First-principles data

- ScZr4S8 (scandium zirconium sulfide) (R-3m): r2SCAN partial DOS of Sc 3d states at EF per eV and Sc atom 0.50, partial DOS of Zr 4d states at EF per eV and Zr atom 0.73, partial DOS of S 3p states at EF per eV and S atom 0.092
- Sc2Au intermetallic (P-62m): r2SCAN partial DOS of Sc 3d states at EF per eV and Sc atom 0.67, partial DOS of Au 5d states at EF per eV and Au atom 0.048
- Y12Co6Pt (Im-3): r2SCAN partial DOS of Y 4d states at EF per eV and Y atom 0.75, partial DOS of Co 3d states at EF per eV and Co atom 0.63, partial DOS of Pt 5d states at EF per eV and Pt atom 0.094
- UNi5Si3 (uranium nickel silicide) (Pnma): r2SCAN partial DOS of U 6d states at EF per eV and U atom 0.60, partial DOS of U 5f states at EF per eV and U atom 1.55, partial DOS of Ni 3d states at EF per eV and Ni atom 0.54, partial DOS of Si 3p states at EF per eV and Si atom 0.29